First-principles data

1. hydroxylated monoclinic HfO2(-111), with 2.3 terminal OH and 2.3 bridging OH per nm², surface Hf atom (bonded to 6 O and H; 1.6 Å below the adsorbate-free surface's top heavy atom; one of 2 alike) beside intact adsorbed Si2H6, coverage 0.76 per nm²: r²SCAN ΔSCF on r²SCAN+rVV10 geometries (remark: its lab check passed, but had no case like this; less sure for a transition metal in a compound) Hf 4f7/2 chemical shift referenced to the substrate's own Hf 4f7/2 line 0.02 eV, initial-state contribution to the Hf 4f7/2 core-level shift relative to the substrate peak 0.02 eV, Hf 4f7/2 XPS shift due to final-state effects, measured from the substrate's own peak 0.00 eV